Computed values

r²SCAN gives NaLa₂TaS₃O₃ in Pc a low-frequency dielectric constant of 22.